DFT results

DFT (r2SCAN) run on Zr5Ni2Sb (space group #140) finished: closest Ni–Ni contact distance = 2.53 Å, dNN(Zr–Ni) = 2.65 Å, dNN(Zr–Sb) = 3.05 Å
DFT (r2SCAN) run on La2AuZn4Al3 (space group #115) finished: CIELAB lightness L* = 80, CIELAB a* = -1, color parameter b* = 2, C* (CIELAB color) = 2
DFT (r2SCAN) run on HgBeSe2 (space group I-42d) finished: shear modulus = 29.4 GPa, E-modulus = 76.4 GPa, Poisson's coefficient ν = 0.30, density = 6.82 g/cc, bulk modulus B = 63.1 GPa, universal elastic anisotropy (AU) = 0.66
r²SCAN+rVV10 shifted to the HSE06 gap run on SeS2 (space group #1) finished: n(589 nm) at 6° from the a axis = 2.29, principal refractive index at 589 nm (16° from b) = 2.62, index of refraction at 589 nm almost perpendicular to the ab-plane = 2.66
DFT (r2SCAN) run on La2NiAu2 (space group #12) finished: Vzz(Ni) = 6.18 ×10²¹ V/m², Ni quadrupolar asymmetry parameter ηQ = 0.98, modulus of the nickel nuclear quadrupole coupling e²Qq/h = 24.2 MHz, Ni NQR frequency ν_NQR (highest line) = 13.9 MHz
DFT (r2SCAN) run on La2Pt4GaSb3 (space group #115) finished: unscreened Drude plasma energy = 4.27 eV, lowest principal unscreened plasma frequency = 3.49 eV, position of the lowest plasmon resonance = 12.97 eV, percentage of solar radiation absorbed by an opaque slab = 47 %, luminous transmittance T_lum for a 10 nm thin film = 30 %, hyperbolic window width = 0.00 eV
DFT (r2SCAN) run on Ni2AgGa (space group #123) finished: occupation n_3d per Ni atom = 8.9, occupied Ni 3d band centre relative to EF = -1.44 eV, occupation n_4d per Ag atom = 9.7, occupied Ag 4d band centre relative to EF = -5.47 eV, occupation n_4s per Ga atom = 1.4, occupied Ga 4s band centre relative to EF = -6.98 eV
r²SCAN+rVV10 run on C6H13Cl2NO5 (space group #4) finished: mean C Bader volume = 6.5 Å^3, mean H Bader volume = 4.1 Å^3, mean O Bader volume = 15.7 Å^3, mean N Bader volume = 12.4 Å^3, mean Cl Bader volume = 29.9 Å^3
DFT (r2SCAN) run on CrPd2Au6 (space group C2/m) finished: single-crystal elastic constant C44 = 52.3 GPa, single-crystal elastic constant C55 = 39.7 GPa, single-crystal elastic constant C66 = 52.0 GPa, single-crystal elastic constant C15 = 1.8 GPa, single-crystal elastic constant C25 = 0.7 GPa, single-crystal elastic constant C35 = -0.5 GPa
DFT (r2SCAN) run on La3ZnIn3 (space group #12) finished: average partial charge on lanthanum by Bader partitioning = 1.32 e, average partial charge on zinc by Bader partitioning = -0.55 e, average partial charge on indium by Bader partitioning = -1.14 e
DFT (r2SCAN) run on Sc5Bi3 (space group #62) finished: single-crystal elastic constant C44 = 32.7 GPa, single-crystal elastic constant C55 = 36.6 GPa, single-crystal elastic constant C66 = 38.1 GPa
DFT (r2SCAN) run on TiNbGe2As2 (space group P4mm) finished: CIELAB lightness L* = 76, CIELAB a* = 1, color parameter b* = -4, C* (CIELAB color) = 4
r²SCAN shifted to the HSE06 gap run on Tl4CaU3O12 (space group #229) finished: photon energy at which the direct absorption coefficient reaches 10 μm⁻¹ = 3.75 eV, direct absorption coefficient at 589 nm = 0.00 per μm, theoretical maximum power conversion efficiency of a 0.5 μm thick solar cell from direct absorption = 1.5 %
r²SCAN+rVV10 run on TlSnAsSe3 (space group #11) finished: atomic volume = 26 Å3/atom
DFT (r2SCAN) run on Ba2Pd6ZnSn (space group C2/m) finished: N(EF) with SOC = 0.29 per eV per atom
DFT (r2SCAN) run on KGd(SO4)2·H2O (space group P21/c) finished: depth of the opposite-spin valence-band top below the VBM = 0.01 eV
DFT (r2SCAN) run on NaPd3O4 (space group #223) finished: single-crystal elastic constant C11 = 300 GPa, single-crystal elastic constant C12 = 130 GPa, single-crystal elastic constant C44 = 49.6 GPa
DFT (r2SCAN) run on FeSbSe (space group P21/c), 57Fe Mössbauer spectrum finished: Fe Mössbauer shift δ (w.r.t. alpha-Fe) = 0.37 mm/s, quadrupole splitting (QS) at the Fe site = -0.81 mm/s, Vzz(Fe) = -4.82 ×10²¹ V/m², Fe quadrupolar asymmetry parameter ηQ = 0.21
DFT (r2SCAN) run on BaMnAgAs2 (space group #119) finished: unscreened Drude plasma energy = 2.96 eV, lowest principal unscreened plasma frequency = 2.46 eV, position of the lowest plasmon resonance = 12.55 eV, percentage of solar radiation absorbed by an opaque slab = 64 %, luminous transmittance T_lum for a 10 nm thin film = 49 %, hyperbolic window width = 0.00 eV
DFT (r2SCAN) run on CoRhPt2 (space group #65) finished: cobalt 3d density of states at the Fermi energy per eV per cobalt atom = 1.01, rhodium 4d density of states at the Fermi energy per eV per rhodium atom = 1.18, platinum 5d density of states at the Fermi energy per eV per platinum atom = 0.60
r²SCAN+U run on SrCo2(PO4)2 (space group #2) finished: single-crystal elastic constant C44 = 55.2 GPa, single-crystal elastic constant C55 = 43.6 GPa, single-crystal elastic constant C66 = 47.4 GPa, single-crystal elastic constant C14 = 11.0 GPa, single-crystal elastic constant C15 = 17.6 GPa, single-crystal elastic constant C16 = 3.9 GPa
DFT (r2SCAN) run on Y2Nb4Al3N3 (space group C2/c) finished: atomic volume = 16 Å3/atom
DFT (r2SCAN) run on Ag3IrI2F6 (space group #12) finished: bandgap calculated with spin–orbit coupling (SOC) = 0.00 eV
r²SCAN+rVV10 run on Cs3Eu2I2Br5 (space group #139) finished: magnetic moment per atom = 1.2 μB per atom
r²SCAN+rVV10 run on GaAl2SnSe6 (space group #15) finished: effective mass of electrons at an angle of 12° to [10−1] = 0.97 m_0, effective mass of electrons at an angle of 26° to [101] = 2.6 m_0, electron effective mass along b = 3.6 m_0
r²SCAN+rVV10 run on PdSiSe3 (space group #12) finished: E_above_hull = 0.0 meV/atom, E_coh per atom = 3.93 eV atom⁻¹, density = 5.17 g/cc
DFT (r2SCAN) run on Rb3TcO3 (space group #63) finished: E_above_hull = 0.0 meV/atom, E_coh per atom = 3.94 eV atom⁻¹, density = 4.13 g/cc
r²SCAN+rVV10 run on CsPaCl5 (space group #15) finished: computed Eg^dir = 1.14 eV, bandgap calculated with spin–orbit coupling (SOC) = 0.90 eV
r²SCAN + spin-orbit coupling run on CaZr2TeO8 (space group Cmmm) finished: valence-band spin-splitting energy = 0.00 meV, VB spin-splitting coefficient α = 0.00 eV Å, spin-splitting energy ΔE (CB) = 0.00 meV, coefficient α of the linear-in-k spin splitting in the conduction band = 0.00 eV Å
r²SCAN+U run on CaMn(BO3)2 (space group #148) finished: electron effective mass for density of states calculations = 18 m_0, effective density of states in the conduction band at room temperature = 1.9e+21 cm^-3, energy separation to the next conduction band of the same spin = 0.08 eV, hole effective mass mp* = 4.5 m_0, hole DOS effective mass = 12 m_0, effective density of states in the valence band at room temperature = 1e+21 cm^-3
r²SCAN+U run on SrLa2Mn3O9 (space group #164) finished: d ln M/d ln V = 0.36, bulk modulus B = 185 GPa
hybrid DFT (HSE06) run on K2CaCu2Se4 (space group #12) finished: computed bandgap energy = 0.0 eV